Within DFT-HSE06, K2PdBi2 (space group Cmcm) is found to have a computed smallest direct band-gap energy E_g,dir of 0.85 eV, a computed electronic band gap E_g with SOC included of 0.49 eV and a computed minimum direct band gap with spin-orbit coupling of 1.01 eV.